monoclinic Fr$_2$Na$_3$I$_5$ in C2/m by r2SCAN+rVV10 → I 5p orbital occupancy per atom 5.7, occupied I 5p band center relative to the valence band maximum -0.83 eV
orthorhombic CuPdPt$_2$O$_6$ in Cmmm by r2SCAN+U → O 2p orbital occupancy per atom 4.9, occupied O 2p band center relative to the valence band maximum -5.05 eV
LaMnCuGe2 in I-4m2 by r²SCAN → La 5d orbital occupancy per atom 2.2, DOS-weighted average of E − E$_F$ over occupied La 5d states -2.73 eV, La 4f orbital occupancy per atom 0.2, DOS-weighted average of E − E$_F$ over occupied La 4f states -1.89 eV, Mn 3d orbital occupancy per atom 5.6, DOS-weighted average of E − E$_F$ over occupied Mn 3d states -3.25 eV
monoclinic ScZr$_2$As$_3$ in C2/m by r²SCAN → Sc 3d orbital occupancy per atom 1.8, DOS-weighted average of E − E$_F$ over occupied Sc 3d states -2.71 eV, Zr 4d orbital occupancy per atom 3.0, DOS-weighted average of E − E$_F$ over occupied Zr 4d states -2.89 eV, As 4s orbital occupancy per atom 1.6, DOS-weighted average of E − E$_F$ over occupied As 4s states -11.32 eV
AgIn17Ga11 in Cm by r²SCAN → Ag 4d orbital occupancy per atom 9.7, DOS-weighted average of E − E$_F$ over occupied Ag 4d states -5.50 eV, In 5s orbital occupancy per atom 1.2, DOS-weighted average of E − E$_F$ over occupied In 5s states -4.67 eV, In 5p orbital occupancy per atom 1.7, DOS-weighted average of E − E$_F$ over occupied In 5p states -3.68 eV
monoclinic Pd$_3$Zn$_{10}$ in Cm by r²SCAN → Pd 4d orbital occupancy per atom 9.6, DOS-weighted average of E − E$_F$ over occupied Pd 4d states -3.44 eV, Zn 3d orbital occupancy per atom 10, DOS-weighted average of E − E$_F$ over occupied Zn 3d states -7.55 eV
orthorhombic Zr$_3$RhIr$_2$ in Immm by r²SCAN → Zr 4d orbital occupancy per atom 2.9, DOS-weighted average of E − E$_F$ over occupied Zr 4d states -2.85 eV, Rh 4d orbital occupancy per atom 8.3, DOS-weighted average of E − E$_F$ over occupied Rh 4d states -2.67 eV, Ir 5d orbital occupancy per atom 8.0, DOS-weighted average of E − E$_F$ over occupied Ir 5d states -3.23 eV
tetragonal Co$_4$InSn$_6$ in I-42m by r²SCAN → Sn 5s orbital occupancy per atom 1.5, DOS-weighted average of E − E$_F$ over occupied Sn 5s states -7.73 eV, Sn 5p orbital occupancy per atom 2.6, DOS-weighted average of E − E$_F$ over occupied Sn 5p states -3.88 eV
hexagonal Hf$_3$SiC$_2$ in P6$_3$/mmc by r²SCAN → Hf 5d orbital occupancy per atom 2.9, Si 3p orbital occupancy per atom 2.8, DOS-weighted average of E − E$_F$ over occupied Si 3p states -3.02 eV, C 2p orbital occupancy per atom 3.3, DOS-weighted average of E − E$_F$ over occupied C 2p states -3.54 eV
Hf5AuSb3 in P63/mcm by r²SCAN → Hf 5d orbital occupancy per atom 3.3, DOS-weighted average of E − E$_F$ over occupied Hf 5d states -2.43 eV, Au 5d orbital occupancy per atom 9.5, DOS-weighted average of E − E$_F$ over occupied Au 5d states -5.64 eV, Sb 5s orbital occupancy per atom 1.4, DOS-weighted average of E − E$_F$ over occupied Sb 5s states -10.64 eV
Sr2YNi2AlO7 in Ima2 by r2SCAN+U → Y 4d orbital occupancy per atom 1.2, occupied Y 4d band center relative to the valence band maximum -3.45 eV, Ni 3d orbital occupancy per atom 8.2, occupied Ni 3d band center relative to the valence band maximum -3.40 eV, Al 3p orbital occupancy per atom 0.7, occupied Al 3p band center relative to the valence band maximum -4.56 eV
monoclinic Ca$_2$AlTaO$_6$ in C2/m by r²SCAN → Al 3p orbital occupancy per atom 0.7, occupied Al 3p band center relative to the valence band maximum -4.01 eV, Ta 5d orbital occupancy per atom 2.4, occupied Ta 5d band center relative to the valence band maximum -3.76 eV, O 2p orbital occupancy per atom 5.1, occupied O 2p band center relative to the valence band maximum -2.24 eV
monoclinic Ge$_5$As$_2$Te$_8$ in C2/m by r2SCAN+rVV10 → As 4p orbital occupancy per atom 3.1, DOS-weighted average of E − E$_F$ over occupied As 4p states -3.90 eV, Te 5s orbital occupancy per atom 1.8, DOS-weighted average of E − E$_F$ over occupied Te 5s states -11.27 eV, Te 5p orbital occupancy per atom 4.1, DOS-weighted average of E − E$_F$ over occupied Te 5p states -2.95 eV
rhombohedral Y$_3$Ni$_8$Pt in R3m by r²SCAN → Y 4d orbital occupancy per atom 2.4, DOS-weighted average of E − E$_F$ over occupied Y 4d states -2.63 eV, Ni 3d orbital occupancy per atom 8.8, DOS-weighted average of E − E$_F$ over occupied Ni 3d states -1.77 eV, Pt 5d orbital occupancy per atom 9.1, DOS-weighted average of E − E$_F$ over occupied Pt 5d states -2.92 eV
NaCuPuTe3 in Cmcm by r2SCAN+rVV10 → Cu 3d orbital occupancy per atom 9.8, occupied Cu 3d band center relative to the valence band maximum -2.28 eV, Pu 6d orbital occupancy per atom 2.5, Pu 5f orbital occupancy per atom 5.2, occupied Pu 5f band center relative to the valence band maximum -1.29 eV, Te 5s orbital occupancy per atom 1.7
triclinic C$_8$H$_6$BrN in P-1 by r2SCAN+rVV10 → C 2p orbital occupancy per atom 2.7, occupied C 2p band center relative to the valence band maximum -4.30 eV, H 1s orbital occupancy per atom 0.7, occupied H 1s band center relative to the valence band maximum -4.86 eV, N 2p orbital occupancy per atom 3.5, occupied N 2p band center relative to the valence band maximum -2.94 eV
orthorhombic CuZn$_2$Ga in Pmmn by r²SCAN → Cu 3d orbital occupancy per atom 9.8, DOS-weighted average of E − E$_F$ over occupied Cu 3d states -3.78 eV, Zn 3d orbital occupancy per atom 10, DOS-weighted average of E − E$_F$ over occupied Zn 3d states -8.13 eV, Ga 4s orbital occupancy per atom 1.6, DOS-weighted average of E − E$_F$ over occupied Ga 4s states -6.82 eV
Y4MgRh2Cu in P4/mmm by r²SCAN → Y 4d orbital occupancy per atom 2.2, DOS-weighted average of E − E$_F$ over occupied Y 4d states -2.00 eV, Rh 4d orbital occupancy per atom 8.4, DOS-weighted average of E − E$_F$ over occupied Rh 4d states -2.32 eV, Cu 3d orbital occupancy per atom 9.7, DOS-weighted average of E − E$_F$ over occupied Cu 3d states -3.20 eV
SnSbSe4 in P2/m by r2SCAN+rVV10 → Se 4p orbital occupancy per atom 4.4, DOS-weighted average of E − E$_F$ over occupied Se 4p states -2.79 eV
rhombohedral Pd$_4$InAl$_3$ in R3 by r²SCAN → Pd 4d orbital occupancy per atom 9.3, DOS-weighted average of E − E$_F$ over occupied Pd 4d states -3.58 eV, In 5s orbital occupancy per atom 1.0, DOS-weighted average of E − E$_F$ over occupied In 5s states -6.50 eV, In 5p orbital occupancy per atom 2.1, DOS-weighted average of E − E$_F$ over occupied In 5p states -3.81 eV
tetragonal BaAu$_3$Ge in P4/nmm by r²SCAN → Ge 4p orbital occupancy per atom 3.4, DOS-weighted average of E − E$_F$ over occupied Ge 4p states -3.67 eV
tetragonal TiTaAl$_6$ in P4/mmm by r²SCAN → Ti 3d orbital occupancy per atom 3.2, DOS-weighted average of E − E$_F$ over occupied Ti 3d states -1.49 eV, Ta 5d orbital occupancy per atom 4.5, DOS-weighted average of E − E$_F$ over occupied Ta 5d states -2.34 eV, Al 3p orbital occupancy per atom 2.2, DOS-weighted average of E − E$_F$ over occupied Al 3p states -3.83 eV
monoclinic Nb$_{10}$C$_7$ in C2/m by r²SCAN → Nb 4d orbital occupancy per atom 4.0, DOS-weighted average of E − E$_F$ over occupied Nb 4d states -3.33 eV, C 2p orbital occupancy per atom 3.2, DOS-weighted average of E − E$_F$ over occupied C 2p states -4.42 eV
BiAuS2 in P2/c by r2SCAN+rVV10 → Bi 6s orbital occupancy per atom 2.0, occupied Bi 6s band center relative to the valence band maximum -10.39 eV, Bi 6p orbital occupancy per atom 2.2, Au 5d orbital occupancy per atom 9.6, occupied Au 5d band center relative to the valence band maximum -3.04 eV, S 3p orbital occupancy per atom 4.7
monoclinic Sc$_4$BiSbSe$_2$ in P2/m by r²SCAN → Sc 3d orbital occupancy per atom 1.9, DOS-weighted average of E − E$_F$ over occupied Sc 3d states -2.83 eV, Bi 6s orbital occupancy per atom 1.7, DOS-weighted average of E − E$_F$ over occupied Bi 6s states -11.52 eV, Bi 6p orbital occupancy per atom 4.0, DOS-weighted average of E − E$_F$ over occupied Bi 6p states -2.83 eV
tetragonal Ta$_2$RuRh in I4/mmm by r²SCAN → Ta 5d orbital occupancy per atom 3.8, DOS-weighted average of E − E$_F$ over occupied Ta 5d states -2.90 eV, Ru 4d orbital occupancy per atom 7.3, DOS-weighted average of E − E$_F$ over occupied Ru 4d states -2.90 eV, Rh 4d orbital occupancy per atom 8.2, DOS-weighted average of E − E$_F$ over occupied Rh 4d states -3.34 eV
tetragonal VMo$_2$Mn$_5$B$_2$ in P4/mbm by r²SCAN → B 2p orbital occupancy per atom 2.7, DOS-weighted average of E − E$_F$ over occupied B 2p states -4.15 eV
orthorhombic Ba$_5$GeBi$_2$ in Pnma by r2SCAN+rVV10 → Ba 5p orbital occupancy per atom 6.0, occupied Ba 5p band center relative to the valence band maximum -13.70 eV, Ge 4s orbital occupancy per atom 1.7, occupied Ge 4s band center relative to the valence band maximum -6.74 eV, Ge 4p orbital occupancy per atom 4.3, occupied Ge 4p band center relative to the valence band maximum -0.51 eV
tetragonal MgAg$_2$Zn$_2$ in P4/mbm by r²SCAN → Ag 4d orbital occupancy per atom 9.9, DOS-weighted average of E − E$_F$ over occupied Ag 4d states -5.53 eV, Zn 3d orbital occupancy per atom 10, DOS-weighted average of E − E$_F$ over occupied Zn 3d states -7.94 eV
TlAg6O8(NO3) in Fmm2 by r²SCAN → Tl 6s orbital occupancy per atom 0.9, DOS-weighted average of E − E$_F$ over occupied Tl 6s states -5.73 eV, Tl 6p orbital occupancy per atom 0.7, DOS-weighted average of E − E$_F$ over occupied Tl 6p states -3.99 eV, Ag 4d orbital occupancy per atom 9.3, DOS-weighted average of E − E$_F$ over occupied Ag 4d states -4.10 eV
C28H22N2O18Sm2 in P-1 by r2SCAN+rVV10 → C 2p orbital occupancy per atom 2.6, occupied C 2p band center relative to the valence band maximum -5.26 eV, O 2p orbital occupancy per atom 4.7, occupied O 2p band center relative to the valence band maximum -3.46 eV
tetragonal Ba$_2$MgZnBi$_4$ in I-4m2 by r2SCAN+rVV10 → Ba 5p orbital occupancy per atom 6.0, DOS-weighted average of E − E$_F$ over occupied Ba 5p states -13.78 eV, Zn 3d orbital occupancy per atom 10, DOS-weighted average of E − E$_F$ over occupied Zn 3d states -7.57 eV, Bi 6s orbital occupancy per atom 1.8, DOS-weighted average of E − E$_F$ over occupied Bi 6s states -10.62 eV